Calculated properties

compound, space group, case, functional, remark, result, measured
cubic CaSiO₃ perovskite, -, "Gd on the Ca site, 1 in 8", MS-B86bl, -, calculated max. energy gap near EF 3.426 eV; calculated E_LUMO − E_HOMO 0.000 eV, -
rock-salt ZnO, -, "Sn on the Zn site, 1 in 27", PBEsol, doubtful, calculated max. energy gap near EF 0.507 eV, "undoped ZnO (wurtzite, P63mc): band gap = 3.37 eV (bulk)"
potassium cadmium zinc arsenide KCd₂Zn₂As₃, "R3̄m, #166", "P on the As site (4-fold site), 1 in 12", CAM-B3LYP, -, calculated max. energy gap near EF 2.678 eV; calculated E_LUMO − E_HOMO 2.678 eV, -
ZnCaAsCl, -, "Te on the Cl site in a sheet, 1 in 8", LDA, -, calculated max. energy gap near EF 0.683 eV; calculated E_LUMO − E_HOMO 0.000 eV, -
ordered In₀.₄Al₀.₆P, "Cm, #8", "Ga on the Al site (site 2 of 3), 1 in 9", DD-PBE0, -, calculated max. energy gap near EF 2.032 eV; calculated E_LUMO − E_HOMO 2.032 eV, -
yttrium scandium indium nitride YSc₂InN₄, "Pmmm, #47", -, LDA, -, calculated max. energy gap near EF 0.594 eV; calculated E_LUMO − E_HOMO 0.594 eV, -
Al₃Ga₃B₂P₈, "R3m, #160", -, r2SCAN+D3(BJ), -, calculated max. energy gap near EF 0.988 eV; calculated E_LUMO − E_HOMO 0.988 eV, -
tin platinum sulfide SnPtS₄, "P3̄m1, #164", "neutral S vacancy (site 1 of 4), 36-atom cell", r2SCANh, -, calculated max. energy gap near EF 1.336 eV; calculated E_LUMO − E_HOMO 1.336 eV, -